First-principles data

Within transition-state theory on r²SCAN-D4//PBE0-D3(BJ), the gas-phase reaction ZnH(OiPr) → Zn + iPrOH (remark: not checked against measurements) is found to have a log10 of the high-pressure-limit rate constant in s⁻¹ at 200 °C of -13.7, a log10 of the high-pressure-limit rate constant in s⁻¹ at 300 °C of -8.8 and a log10 of the high-pressure-limit rate constant in s⁻¹ at 400 °C of -5.4.
Within r²SCAN+rVV10 + SOC, Zn on B's site beside a vacancy of N in free-standing monolayer h-BN (remark: such values missed their lab check) is found to have a transition level ε(0/-) measured from the VBM of 4.23 eV and a (0/-1) charge transition level relative to the vacuum level of -1.81 eV.
Within ωB97M-V//PBE0-D3(BJ), gaseous [VF4]2 (remark: a ground state's spin is unsure) is found to have an E_BS(M_S = 0) − E(S = 1) of 0.1 kJ/mol.
Within detailed balance with unit sticking on rev-vdW-DF2, adsorbed CH2NH on the Al-terminated γ-TiAl(110) surface (remark: this method missed its lab check on binding energies) is found to have a log10 of the desorption rate constant in s⁻¹ at 200 °C of 0.9, a log10 of the desorption rate constant in s⁻¹ at 300 °C of 3.9 and a log10 of the desorption rate constant in s⁻¹ at 400 °C of 5.9.
Within RPBE//rev-vdW-DF2, surface decomposition of CH3C(CH)CH2* to CH3C(CH)CH* + H* on the Si termination of Mo3Si(110) is found to have an E_a from the adsorbed reactant of 0.56 eV.
Within DD-PBE0 on HSE06 geometries, N replacing O (NO) in indium gallium zinc oxide (InGaZnO4) in P2/m (Ga and Zn ordered in rows, charge +1, spin 1, on the O site with 2 Ga and 2 Zn at a mean 1.99 Å, about Cs symmetry, nucleus: Ga with 4 O at 1.84 to 1.88 Å, 2.67 Å from the atom with the most spin) (remark: this charge is never the stable one; the isotropic part lacks core polarization) is found to have a gallium-69 contact hyperfine constant of -28.8 MHz and a Ga-69 dipolar hyperfine constant A_dip (A∥ = A_iso + 2A_dip) of 0.63 MHz.
Within ωB97M-V//ωB97X-D3(BJ), the gas-phase insertion reaction of SiCl2 with GeH4 giving GeH3SiHCl2 (remark: this method missed its lab check on activation energies) is found to have an enthalpy of the singlet transition state relative to the separated reactants at 298 K of 91.0 kJ/mol.
A Hf atom (bonded to 7 O at 2.09 to 2.27 Å; 2.3 Å from the defect's centre; 2.8 Å into the orthorhombic Hf0.5Zr0.5O2 from the electrode's outer plane that the polarization points away from) at an O vacancy (3.9 Å into the orthorhombic Hf0.5Zr0.5O2 from the electrode's outer plane that the polarization points away from) in a stack of orthorhombic Hf0.5Zr0.5O2 sandwiched between W(001) electrodes with 6.0 additional O atoms/nm² was studied in LAK ΔSCF on r²SCAN geometries (remark: atoms' shifts narrowly missed their lab check; one small model of the interface; the stack has a lower, rebuilt form; includes a wider rearrangement of the stack; a final state screened by an electron from the metal, up to 1 eV under the poorly screened one; the frozen core made Hf's shifts 21% too large in test molecules), where its Hf 4f core-level shift relative to the same atom in the defect-free structure equals -0.03 eV.
Al-substituted perovskite CaTiO3 (1 Al_Ti + 1 H_i per 8 f.u.) (stress-free P1 cell, most stable ordering found, pseudocubic frame with a ≤ b ≤ c) was studied in r²SCAN+rVV10 (remark: not checked against measurements), where its unit-cell edge length a equals 3.798 angstrom, its b equals 3.805 angstrom, its cell length c equals 3.814 angstrom, its formula-unit volume equals 55.10 Å³, its mean bridging-anion bond angle between neighbouring octahedra equals 154.3 deg and its maximum deviation from 90° of the angles between lattice vectors equals 1.1 deg.
Within HSE06 (partly with r²SCAN force constants) + T-matrix and Boltzmann transport, Si replacing Sn (SiSn) in rutile stannic oxide (charge state 0, defect concentration 1×10²⁰ cm⁻³, orientational average) (remark: the same calculation in r2SCAN missed its lab check) is found to have a κ_L (300 K, defect mass perturbation only) of 41.4 W/(m K) and a lattice thermal conductivity at room temperature with defect scattering from force-constant changes only of 40.7 W/(m K).
Methoxo(methyl)bis(methylcyclopentadienyl)hafnium adsorbed on a full inhibitor layer of acetylacetone (enol) (bound by Hacac → C5H7O2* + ½ H2; 2.5 per nm²) on clean (0001) facet of Ru (cell footprint 1.57 nm²) was studied in optB88-vdW//r²SCAN+rVV10 (remark: not checked against measurements), where its adsorption energy for molecular (undissociated) adsorption, negative if favourable equals -1.21 eV.
the elementary step SiF4* → SiF3* + F* on Si-covered Mo(110) with 14.3 preadsorbed Si atoms per nm² (1.12 nm² of surface per periodic cell) was studied in RPBE//rev-vdW-DF2, where its E_a from the adsorbed reactant equals 1.27 eV, its reverse activation barrier from the separately adsorbed products equals 1.14 eV and its apparent activation energy relative to the gas-phase reactant equals 1.35 eV.